Calculated properties

Sc2TiO5 (space group Cmc2_1, no. 36)
functional: r2SCAN+U
mean atomic volume: 12.5 Å3/atom

ZrTcO4 (space group P2/c, no. 13)
functional: HSE06
calculated minimum direct energy gap: 3.20 eV

Li4Mg2ZnNb2S9 (space group C2/m, no. 12)
functional: r2SCAN
ΔEf: -1.27 eV atom⁻¹

AuP (space group Imma, no. 74)
functional: r2SCAN+rVV10
ΔEf: -0.10 eV atom⁻¹

Sr2SnWO6 (space group P-1, no. 2)
functional: r2SCAN
ΔEf: -2.58 eV atom⁻¹

ordered Cs0.5Rb0.5Au (space group Fm-3m, no. 225)
functional: HSE06
calculated minimum direct energy gap: 1.83 eV
calculated band gap with SOC: 0.75 eV

Nb3C (space group Pmn2_1, no. 31)
functional: r2SCAN
net magnetization: 0.00 μB per atom

Ni4RhIn (space group P3m1)
functional: r2SCAN
calculated band-gap energy: 0.00 eV

SrSn2O5 (space group Pnma, no. 62)
functional: r2SCAN+rVV10
crystallographic density Dx: 6.51 g/cc
ΔE vs. competing phases: 34 meV atom⁻¹
cohesive energy (E_coh): 5.19 eV atom⁻¹

LaYSc2O6 (space group Pmn2_1, no. 31)
functional: r2SCAN
crystallographic density Dx: 5.36 g/cc
cohesive energy (E_coh): 7.15 eV atom⁻¹

Ca2Sb2O7 (space group P2_1, no. 4)
functional: HSE06
calculated minimum direct energy gap: 2.09 eV

YTi4N5 (space group P3, no. 143)
functional: r2SCAN
crystallographic density Dx: 5.28 g/cc
ΔE vs. competing phases: 91 meV atom⁻¹
cohesive energy (E_coh): 6.53 eV atom⁻¹
electronic density of states at the Fermi level N(EF): 0.31 per eV per atom

Mn3MoN4 (space group P-3m1, no. 164)
functional: r2SCAN
ΔEf: -0.61 eV atom⁻¹

La2Mg2Te5 (space group P-4m2, no. 115)
functional: r2SCAN+rVV10
crystallographic density Dx: 5.14 g/cc
ΔE vs. competing phases: 28 meV atom⁻¹
cohesive energy (E_coh): 4.21 eV atom⁻¹

Mg3ZrO5 (space group P-1, no. 2)
functional: r2SCAN
ΔEf: -3.17 eV atom⁻¹

SnMo2O6 (space group P4_2/mnm, no. 136)
functional: r2SCAN+U+rVV10
ΔEf: -2.02 eV atom⁻¹

ScGaO (space group R-3m)
functional: r2SCAN
ΔEf: -2.18 eV atom⁻¹

B6Sb (space group R-3m), (02-21) surface
functional: r2SCAN
surface energy per unit area: 2.21 J/m²

Ba3Mn2Sc2Si2O5 (space group I4/mmm, no. 139)
functional: r2SCAN
crystallographic density Dx: 4.95 g/cc
cohesive energy (E_coh): 5.49 eV atom⁻¹
electronic density of states at the Fermi level N(EF): 0.24 per eV per atom

MnFe3 (space group Pm-3m)
functional: r2SCAN
highest magnetic moment on any atom: 3.72 Bohr magnetons
μ0M: 0.71 T
abs(P(EF)): 86 %
energy of the lowest non-ferromagnetic order relative to the ferromagnetic state: -23 meV per magnetic atom

Mn2HgGa (space group P4/mmm, no. 123)
functional: r2SCAN with spin-orbit coupling in second variation
r2SCAN m_orb at the site with the largest local moment: -0.003 Bohr magnetons

SrB2O3(OH)2 (space group P2_1/c, no. 14)
functional: r2SCAN+rVV10
crystallographic density Dx: 3.64 g/cc
ΔE vs. competing phases: 32 meV atom⁻¹
cohesive energy (E_coh): 5.74 eV atom⁻¹

Mg4CoNi (space group F-43m, no. 216)
functional: r2SCAN
G-modulus: 26 GPa
Young's modulus of elasticity: 69 GPa

NaMnGe (space group P4/nmm, no. 129)
functional: r2SCAN
net magnetization: 1.30 μB per atom